Computed values

Task: estimate the DFT-r2SCAN result for tetragonal CoPtNi$_{3}$Al$_{5}$ [I4mm, No. 107] (-1.5% biaxial strain in the (001) plane).
Answer: strain normal to the (001) plane 2.318 %

Q: What does DFT-PBEsol give for monoclinic CsCr$_{5}$Se$_{8}$ [C2/m, No. 12] (at 1 GPa)?
A: The volume is 21 Å³ per atom.

Q: What does DFT-r2SCAN give for monoclinic LaZnSi$_{2}$ [P2$_{1}$/m, No. 11] (+1.5% uniaxial strain along [100], other dimensions held)?
A: The density of states within about 0.2 eV of the Fermi level is 0.330 states/eV per atom, the energy relative to the unstrained cell is 1.401 meV/atom and the uniaxial stress, positive in tension is 1.613 GPa.

Task: estimate the MACE-MPA-0 (machine-learned potential) result for HfZr2VS8 [C222].
Answer: lowest optical phonon at the zone centre (negative if imaginary) -125.8 cm⁻¹